Computed values

baddeleyite-type hafnium dioxide, substitutional S impurity at the O site paired with Cu at an interstitial site, charge +1, on the O site with 3 Hf at 2.04 to 2.14 Å, atom: Cu with 4 O at 1.99 to 2.56 Å, 1 S at 2.20 Å and 3 Hf at 2.60 to 2.78 Å, part of the defect | HSE06 ΔSCF on r2SCAN geometries (remark: such values missed their lab check, which had only other elements) | core-level Cu 2p binding-energy shift (relative to Cu on Hf's site at charge -3) 3.40 eV
α-quartz SiO2 (P3221), Ge on Si's site next to interstitial Cu, charge +1, atom: Cu with 2 O at 1.92 Å, part of the defect | HSE06 ΔSCF on r2SCAN geometries (remark: such values missed their lab check, which had only other elements) | core-level Cu 2p binding-energy shift (relative to interstitial Cu at charge +1) -0.12 eV